First-principles data

crystal & space group & system & method & remark & result \\
\hline
KAuSe & Cmcm & (010) surface, 16.3 Å film & optPBE-vdW & - & ionization energy 4.53 eV \\
Cu3FeSe4 (copper iron selenide) & #215 & Cr at the Fe position (Cr_Fe), 1 in 4 & PBEsol & - & substitutional energy -0.74 eV \\
InGa2Al2P5 & Cm & - & HSE06 & - & lattice parameter a 13.01 Å; length of lattice vector b 3.924 Å; lattice constant c 9.625 Å; D_calc 3.593 g/cm3; average nearest-neighbor distance 2.382 Å; lattice angle β of the conventional cell 119.4 degrees \\
TaV2W3 & P4/mmm & Nb substituting for W (next to 8 V and 6 W), 1 in 12 & HSE06 & doubtful: it includes the strain energy of another functional's geometry & substitutional energy 0.27 eV \\
Sr2ZnPAs(100) & #11 & 14.1 Å film & r2SCAN & - & ionization energy 3.13 eV \\
Ta-Rh-Ni-Cu compound TaRhNiCu & #119 & - & SevenNet-l3i5 (machine-learned potential) & - & min. optical phonon freq. at Γ (imag. as negative) 110.4 cm^-1 \\
Sb13SeTe21 & #146 & - & r2SCAN+D3(BJ) & - & maximum local spin moment 0.144 μB \\
TiC2O6 & #14 & - & evGW0@r2SCAN & - & calculated largest gap near EF 4.540 eV; calculated energy gap between occupied and unoccupied states 4.540 eV \\
Cd2OSe(110) & #122 & 5.9 Å film & LDA & - & EA 4.69 eV \\
Ge3Si7C2 & P3m1 & neutral Ge vacancy (next to 4 Si), 48-atom cell, from the pure elements & SCAN & doubtful: it includes the strain energy of another functional's geometry & E_form 1.89 eV \\
RuRh2Pd & P4/mmm & (110) surface, 5.7 Å film & HSE06 & doubtful: it includes the strain energy of another functional's geometry & γ_surf 2.52 J m-2 \\
Nb-Mo-Ni-Cu compound Nb3MoNi2Cu2 & #99 & - & r2SCAN & - & average volume per atom 14.4 Å^3/atom \\
La3Pd2Si2N3 & #139 & Ga at the Si position (Ga_Si), 1 in 10 & N12 & - & electronic density of states near the Fermi level (within about 0.4 eV) 0.368 states/eV per atom \\
AgGaP2Se6 & P-31c & Ge substituting for Ga, 1 in 4 & LDA & doubtful: it includes the strain energy of another functional's geometry & substitutional energy 0.88 eV \\
Mo3VS2Se6 & #6 & - & rev-vdW-DF2 & - & average volume per atom 19.6 Å^3/atom \\
Hf3NiGe2 (hafnium nickel germanide) & #62 & - & HSE06 & - & calculated band gap 0.00 eV \\
2H-CdI2 & P-3m1 & sheet, 1 layer & LDA+SOC & - & ionization energy 6.09 eV \\
AgHg2AlS4 (silver mercury aluminum sulfide) & #121 & (100) face, 8.6 Å film & r2SCAN & - & ionization energy 6.49 eV \\
W-Co-Pt-Cu compound W2CoPt4Cu & #47 & Cd at the Cu position (Cd_Cu), 1 in 4 & PBEsol & - & electronic density of states near the Fermi level (within about 0.4 eV) 1.185 states/eV per atom; cell spin magnetic moment 0.001 μB; maximum local spin moment 1.400 μB \\
Na2TlPS4(100) & #121 & 7.0 Å film & r2SCAN & - & calculated band gap 2.81 eV \\
Ir-In compound IrIn & #12 & (010) face, 8.9 Å film & HSE03 & - & WF 4.62 eV \\
In2AsBi & #122 & - & r2SCAN+D3(BJ) & doubtful: it includes the strain energy of another functional's geometry & formation enthalpy -0.19 eV/atom \\
MoSi2-type OsAl2 & - & - & WC & - & calculated band gap 0.27 eV \\
ScGa3Al2N6 (scandium gallium aluminum nitride) & #115 & neutral interstitial O (O_i), 48-atom cell, from the pure elements & HSE06 & - & E_form -0.09 eV \\
Ta-Mo-Pd compound Ta2MoPd & #123 & (110) face, 4.6 Å film & r2SCAN & - & WF 4.36 eV \\
Ba-Ca-Au compound BaCa2Au2 & #36 & - & PET-MAD-S 1.6 (machine-learned potential) & without LO-TO splitting & top zone-centre optical mode 204 cm^-1 \\
V-Co-Pt compound VCoPt14 & #123 & neutral Co antisite on the Pt site (Co_Pt) (site 1 of 5), 32-atom cell & EV93 & - & electronic density of states near the Fermi level (within about 0.4 eV) 1.179 states/eV per atom; spin polarization around the Fermi energy -9.76 %; cell spin magnetic moment 11.48 μB; maximum local spin moment 2.193 μB \\
HgGaTeI & P3m1 & sheet, 2 layers & optB88-vdW & - & calculated lowest direct band-gap energy E_dir 1.145 eV \\
Sr3Ca3As4P2 & P-62m & neutral P-on-As antisite, 36-atom cell, from the pure elements & PBEsol & - & E_form -0.02 eV \\
Hf3Cr2N5 (hafnium chromium nitride) & #139 & - & PBEsol & - & formation enthalpy -1.32 eV/atom \\
TaMo2SeS5 & #8 & - & OFR2 & - & calculated band gap 0.00 eV \\
Y-Ni-In compound Y3NiIn5 & #189 & (10-10) face, 19.1 Å film & vdW-DF-cx & - & WF 3.31 eV \\